First-principles data

According to transition-state theory on r2SCAN+rVV10, the reaction [C2H3O2]* + Ru(EtCp)(dmpd) → dmpd* + [C2H3O2]Ru(EtCp) (Ru(EtCp)(dmpd) = (2,4-dimethylpentadienyl)(ethylcyclopentadienyl)ruthenium) at a full inhibitor layer of acetic acid (bound by AcOH + OH* → C2H3O2* + H2O; 3.4 per nm²), less one molecule per cell, on amorphous SiO2 with 4.1 OH per nm² (1.45 nm² cell, gas at 10 Pa) (remark: not checked against measurements; a higher saddle may lie on the way; from a constrained structure, not a true saddle; one patch of a glass that a learned potential made; the slab has a lower form; with estimated vibrations) has a log10 of the site-normalised net rate (s⁻¹) at 150 °C, parallel reactions not considered of -44.1, a log10 of the site-normalised net rate (s⁻¹) at 250 °C, parallel reactions not considered of -35.9 and a log10 of the site-normalised net rate (s⁻¹) at 350 °C, parallel reactions not considered of -30.4.